Simulation summary

formula, system, functional, remark, pKa at 25 °C, standard Gibbs energy of reaction at 25 °C [kJ/mol]
aqueous-phase conversion of [Sn(C6H5O7)(H2O)]⁻ to [Sn(C6H4O7)(H2O)]²⁻ with release of H⁺, "ligand, in any protonation state: citrate", ωB97M-V/SMD//B3LYP-D4 with 12 explicit outer waters, this method missed its lab check; the method's mean absolute error on like measurements is 1.6 log units, 2.2, 12.3